| Compound | Symmetry | Functional | Remark | Calculated lowest direct band-to-band transition energy minus band gap in DD-RSH-CAM [eV] |
|---|---|---|---|---|
| KTmO2 | No. 194 | DD-RSH-CAM | 4f levels left out | 0.00 |
| BiSbO3 | No. 76 | DD-RSH-CAM with spin-orbit coupling | - | 0.18 |
| GeIrSe | No. 61 | DD-RSH-CAM with spin-orbit coupling | - | 0.00 |
| HfOS | P4/nmm | DD-RSH-CAM with spin-orbit coupling | - | 0.00 |
| SiC | No. 61 | DD-RSH-CAM | - | 0.40 |
| Al2Ti2GeO9 | No. 15 | DD-RSH-CAM with spin-orbit coupling | - | 0.18 |
| Zn3BeSe4 | P-43m | DD-RSH-CAM with spin-orbit coupling | - | 0.00 |
| Rb2GeCl6 | No. 225 | DD-RSH-CAM with spin-orbit coupling | - | 0.00 |
| NaMgBr3 | No. 62 | DD-RSH-CAM with spin-orbit coupling | - | 0.00 |
| AlRhO3 | P63/mmc | DD-RSH-CAM with spin-orbit coupling | - | 0.11 |
| AgTaO3 | No. 148 | DD-RSH-CAM with spin-orbit coupling | - | 0.06 |
| In3AsSe3 | Cm | DD-RSH-CAM with spin-orbit coupling | - | 0.00 |